InGa2AsSb2 (space group #44), uniaxial strain ∥ [001]: +4.5%; N12 (remark: without LO-TO splitting); highest optical phonon frequency at Γ: 223 cm⁻¹
C3S2 (space group Cmce), at 1 GPa; rVV10 (remark: without LO-TO splitting); highest optical phonon frequency at Γ: 2125 cm⁻¹
cesium rubidium tungsten fluoride Cs2RbWF6 (space group #225); DFT-PBEsol (remark: without LO-TO splitting); highest optical phonon frequency at Γ: 529 cm⁻¹
antimony sulfobromide (space group #12), external pressure of 2 GPa; DFT (LDA) (remark: without LO-TO splitting); highest optical phonon frequency at Γ: 310 cm⁻¹
TaPd2 intermetallic (space group #63); DFT-r2SCAN (remark: doubtful; without LO-TO splitting); highest optical phonon frequency at Γ: 220 cm⁻¹
PbSrTeO6 (space group #149), [0001]–[11-20] shear strain: +1.5%; DFT-r2SCAN (remark: without LO-TO splitting); highest optical phonon frequency at Γ: 675 cm⁻¹
rubidium lutetium bromide Rb3LuBr6 (space group #148); DFT-PBEsol (remark: without LO-TO splitting); highest optical phonon frequency at Γ: 165 cm⁻¹
magnesium tin sulfide Mg4SnS5 (space group #71); DFT-PBEsol (remark: without LO-TO splitting); highest optical phonon frequency at Γ: 338 cm⁻¹